Calculated properties

Boltzmann equation in PET-MAD, on a structure that the potential relaxed and DFT didn't predicts that Na3Li3As2 (P21/m) (temperature: 300) has a share of the lattice thermal conductivity that is tunnelling between modes at 300 K by the Boltzmann equation in a learned potential of 21.00 %, a share of the heat-carrying phonons' scattering that is by four-phonon collisions at 300 K by the Boltzmann equation in a learned potential of 15.0 %, a free path beyond which half of the heat is carried at 300 K by the Boltzmann equation in a learned potential of 9.2 nm, a lattice thermal conductivity along a at 300 K by the Boltzmann equation in a learned potential of 1.28 W/(m K), a lattice thermal conductivity along b at 300 K by the Boltzmann equation in a learned potential of 1.73 W/(m K) and a lattice thermal conductivity along c at 300 K by the Boltzmann equation in a learned potential of 1.01 W/(m K).
r2SCAN+U predicts that K₅Cu₃O₄ (P1̄) has a shear modulus of 12 GPa and a Young's modulus of 32 GPa.